Computed values

PbIn2S4 (Cmcm) by r2SCAN → first-step gravimetric O2 capacity 11.3 %
Na2MgAs2 (#127) by r²SCAN+rVV10 → first-step gravimetric O2 capacity 7.3 %
AcPdO3 (#62) by r2SCAN → first-step gravimetric O2 capacity 3.5 %
Mo5S16 (#1) by r²SCAN+rVV10 → first-step gravimetric O2 capacity 32.2 %
MgCr2As2 (#137) by r²SCAN+rVV10 → first-step gravimetric O2 capacity 5.8 %
CuZnGaS3 (#4) by r2SCAN → first-step gravimetric O2 capacity 4.1 %
HgAs2S4 (#1) by r2SCAN → first-step gravimetric O2 capacity 10.0 %
LiCuIn2Te4 (#7) by r²SCAN+rVV10 → first-step gravimetric O2 capacity 3.9 %